First-principles data

HSE03 predicts that Co2Pt in Pnma (remark: doubtful: the cells may be in different spin or electronic states, so their differences needn't come from the stated change) has a total magnetic moment per atom of 1.51 Bohr magnetons per atom.
r²SCAN+D3(BJ) predicts that a neutral indium vacancy defect (VIn) in InAl5PAs5 in P3m1 (calculated in a cell of 48 atoms) has a calculated largest E_g near the Fermi energy of 1.036 eV and a calculated gap between the highest occupied and lowest unoccupied levels of 0.000 eV.
MACE-MPA-0+D3(BJ) (machine-learned potential) gives In3GaTe2Se2 in Pm a Hill-averaged shear modulus G_H of 13.61 GPa, a polycrystalline Young's modulus (Hill) of 34.41 GPa, a highest phonon frequency at q = 0 for the cell used in the calculation of 236.7 cm⁻¹, a formation energy referenced to the R3m phases of In3GaSe4 and In3GaTe4 of 5.767 meV/atom and a ν_H of 0.264.
PBEsol predicts that Sr3PtGa3Ge2 in P-62m has a second-order elastic constant C44 of 52.95 GPa, a ν_H of 0.260, a polycrystalline longitudinal elastic wave velocity v_l of 3.913 km/s, an isotropic aggregate V_S of 2.229 km/s and a Debye temperature from elastic constants of 262.8 K.
r2SCAN predicts that the CsCrVCl6(11-20) surface in P312 (slab thickness = 9.3 Å) has a conduction band minimum below the vacuum level of 5.03 eV.
BLYP gives Rh substituting for Si in ilmenite-type ZnSiO3 in R-3 (1 in 8) a calculated largest E_g near the Fermi energy of 2.684 eV and a calculated gap between the highest occupied and lowest unoccupied levels of 0.000 eV.
PBEsol predicts that a copper atom occupying an aluminum lattice site (CuAl) in aluminum diboride (AlB2) in P6/mmm (1 in every 18 substituted) (remark: doubtful) has a substitution energy of 0.75 eV.
PET-OMat-S+D3(BJ) (machine-learned potential) predicts that ordered Sb2S0.5Te2.5 in Pm has a Hill-averaged shear modulus G_H of 18.00 GPa, a polycrystalline Young's modulus (Hill) of 46.26 GPa and a ν_H of 0.285.
PBEsol gives the HfNi3Ge2(10-10) surface in P63/mmc (slab thickness = 3.5 Å) a workfunction of 4.58 eV.
r²SCAN+SOC gives a neutral Au vacancy (next to 2 Au, 4 In and 2 Sb) in InAu2Sb in Pm (32-atom cell, from the pure elements) (remark: doubtful: it includes the strain energy of another functional's geometry) a formation energy E_f of 0.47 eV.
PBEsol gives a scandium atom occupying a zinc lattice site (ScZn) in cubic zinc telluride (1 in every 16 substituted) a net spin magnetisation per cell of 0.924 μ_B and a maximum spin magnetic moment on a single atom of 0.505 μ_B.
r2SCAN predicts that a gold atom occupying a copper lattice site (AuCu) in copper bismuthate (Bi2CuO4) in I4/mmm (1 in every 5 substituted) has a density of electronic states g(E) within roughly 0.4 eV on either side of the Fermi level of 0.147 states/eV per atom.
r2SCAN gives PdCuTe4 in P2/m a density of electronic states g(E) within roughly 0.4 eV on either side of the Fermi level of 0.507 states/eV per atom.
r2SCAN predicts that the KAgInCl6(100) surface in C2 (slab thickness = 6.9 Å) has a workfunction of 6.98 eV.
HSE06 predicts that the ZrCuSn(010) surface in Pnma (slab thickness = 8.6 Å) has a calculated band gap of 0.00 eV.
SevenNet-0 (machine-learned potential) gives the Nb5Cr4Al(101) surface in P4/mmm (slab thickness = 12.2 Å) a surface energy per unit area of 2.86 J/m2.
PBEsol+DMFT predicts that the K2Pd3Te4(001) surface in Fmmm (slab thickness = 13.5 Å) has a largest long-lived d-shell local moment in the paramagnetic state of 0.016 μ_B and a largest instantaneous d-shell magnetic moment of 0.710 μ_B.
r2SCAN gives a neutral tin vacancy defect (VSn) in SnGe5 in P-3m1 (calculated in a cell of 36 atoms) an average outward relaxation of the first-neighbor shell around the defect of -0.492 angstrom and a maximum host-atom displacement of 0.556 angstrom.
BEEF-vdW predicts that the Hf3Si2(100) surface in P4/mbm (slab thickness = 17.4 Å) has a density of electronic states g(E) within roughly 0.2 eV on either side of the Fermi level of 0.790 states/eV per atom.
r²SCAN+SOC gives LaScZn4 in F-43m a density of electronic states g(E) within roughly 0.4 eV on either side of the Fermi level of 0.610 states/eV per atom.
HSE06 predicts that the (10-10) surface of Sc6PtSe2 in P-62m (19.4 Å film) has a calculated band gap of 0.00 eV.
PBEsol gives the (11-20) surface of RbGeVCl6 in P312 (6.5 Å film) a surface energy per unit area of 0.10 J/m2.
HISS+SOC gives the Ca4BiTe2Br(100) surface in I4/mmm (slab thickness = 6.3 Å) a conduction band minimum below the vacuum level of 2.32 eV.
PBEsol predicts that B substituting for C (4-fold site) in Al6C3N2 in R-3m (1 in 12) has a calculated gap between the highest occupied and lowest unoccupied levels of 0.000 eV.